antiperovskite SnY3C, In(Sn), 1 in 8; AM05; density of states within about 0.4 eV of the Fermi level: 0.417 states/eV per atom
hexagonal Zn6TaTi2 (P6/mmm), (10-10) surface, 18.9 Å film; HSEsol; density of states within about 0.2 eV of the Fermi level: 0.527 states/eV per atom
Nb3PtS8 (P-3m1); HSE06+D3(BJ); volume: 18 Å³ per atom
monoclinic Cu2SrBa3Si4O14 (Cm); HSE; bulk modulus: 92 GPa
monoclinic Cu4W (Pm); vdW-DF-cx; density of states within about 0.4 eV of the Fermi level: 0.585 states/eV per atom
tetragonal AuWTa (P4/nmm); r²SCAN; formation energy: 0.0 eV per atom
orthorhombic Fe2UCSi (Cmcm), (1 0 0) surface, 3.7 Å film; GGA-PBEsol; mean distance to the nearest neighbour: 1.981 Å; distance between the film's outermost nuclei: 2.644 Å; shortest distance between two atoms: 1.754 Å
A15 V3Sb, Ge(Sb), 1 in 8; r²SCAN; substitution energy: -0.4 eV
hexagonal CuNi6Ge (P-6m2), Pt(Ni) (site 1 of 2), 1 in 18; MS-PBEl (remark: doubtful: it includes the strain energy of another functional's geometry); substitution energy: -0.2 eV
Hg3Zn2SeTe4 (Imm2), neutral Se-on-Te antisite (site 4 of 4), 30-atom cell; r²SCAN; mean outward shift of the defect site's first shell of neighbours: -0.127 Å; largest shift of a host atom: 0.171 Å
Sc2Se3 (scandium sesquiselenide), Pb(Sc) in a sheet, 1 in 14; r²SCAN; net spin moment of the cell: 1 μB; largest spin moment on one atom: 0.152 μB
hexagonal Y2CuGeBi (P63/mmc); r2SCAN+SOC; density of states within about 0.4 eV of the Fermi level: 0.245 states/eV per atom
Pd5Sn (R32), (10-10) surface, 6.9 Å film; GGA-PBEsol; computed band gap: 0.0 eV
Pd7SnGe2 (I4/mmm), (100) surface, 4.0 Å film; r²SCAN; work function: 4.8 eV
hexagonal CuSrP (P-6m2), (11-20) surface, 10.1 Å film; GGA-PBEsol; electron affinity: 3.1 eV
monoclinic Sn4GeS5Se5 (Cm), 2D sheet, 2 layers; PBEsol+D3(BJ) (remark: doubtful); ionization potential: 6.2 eV
Y10In3Te3 (P-62m), Se substituting for Te, 1 in 6; GGA-PBEsol; substitution energy: -0.3 eV
rhombohedral AlGa2CrO6 (R3), neutral V(Ga) (site 1 of 2), 40-atom cell; r²SCAN; net spin moment of the cell: 9 μB; largest spin moment on one atom: 2.562 μB
cubic CuBaSi (P213); r²SCAN; lattice constant a: 6.617 Å; density: 5.250 g/cm³; mean distance to the nearest neighbour: 2.627 Å; shortest distance between two atoms: 2.372 Å
Au7Ag5 (C2/m), In substituting for Ag (next to 5 Ag and 7 Au), 1 in 15; GGA-PBEsol (remark: doubtful); density of states within about 0.4 eV of the Fermi level: 0.246 states/eV per atom
Sn3PbSi2 (I-4m2); GGA-PBEsol (remark: doubtful: it relaxed to a cell whose proportions differ from the given one's by over 8%); density of states within about 0.4 eV of the Fermi level: 0.146 states/eV per atom
monoclinic Sr3Si2As4 (C2/c), (0 0 1) surface, 6.2 Å film; r²SCAN; ionization potential: 4.3 eV
tetragonal CoRuLaB2 (I-4m2), neutral La(i), 25-atom cell, from the pure elements; AM05 (remark: doubtful: it includes the strain energy of another functional's geometry); formation energy: 3.2 eV
hexagonal AuYSi (P63mc), (11-20) surface, 6.4 Å film; HISS+SOC (remark: doubtful); density of states within about 0.2 eV of the Fermi level: 0.259 states/eV per atom
monoclinic Al2AuZr2 (C2/m), Ag(Au), 1 in 6; HSE; substitution energy: 1.2 eV
tetragonal TiZrGe (I4/mmm), (0 0 1) surface, 7.4 Å film; r²SCAN; computed band gap: 0.0 eV
rhombohedral Re3HfS4Te4 (R3m), neutral Hf(i), 24-atom cell, from the pure elements; optB88-vdW (remark: doubtful: it includes the strain energy of another functional's geometry); formation energy: 0.4 eV
trigonal Cu7Ni2 (P-31m); GGA-PBEsol; lowest optical phonon at the zone centre (negative if imaginary): 108.7 cm⁻¹
MoReS2Te2 (Imm2), (110) surface, 15.0 Å film; r²SCAN; work function: 4.7 eV
CdGeN2 (cadmium germanium nitride), (010)-oriented slab, about 14 Å thick (on the ordered crystal's own axes), with Zn for the outermost Cd; HSE; ionization potential: 6.8 eV
tetragonal Ga2S2Te (I41md), vanadium atom occupying a Ga lattice site, 1 in 12; GGA-PBEsol; lattice constant a: 7.076 Å; lattice constant c: 10.11 Å; mean distance from the doped site to its 4 nearest neighbours: 2.358 Å; change in volume per atom: 0.312 %
monoclinic ordered Sn0.5Si0.5O2 (Pc); r²SCAN; volume: 18 Å³ per atom